| Compound | Case | Theory | Remark | Carbon 1s ionisation energy referred to the adsorbate-free surface's vacuum level after calibration against a single measured line [eV] |
|---|---|---|---|---|
| dehydrated amorphous SiO2 surface exposing strained silicon atoms and bearing 1.4 free OH groups per square nanometer | C atom (bonded to 3 H and O) of intact adsorbed MeOH, θ = 0.69 nm⁻² | HSE06 ΔSCF on r²SCAN+rVV10 geometries | its lab check passed, but had no case like this; one small patch, and a learned potential made the glass; the surface is metastable, as it has a lower form | 293.83 |